Computed values

monoclinic Ra2TiO4 (#12)
functional: r2SCAN meta-GGA
calculated energy band gap: 4.13 eV

monoclinic SbOBr (#4)
functional: r²SCAN+rVV10
heat of formation: -1.12 eV atom⁻¹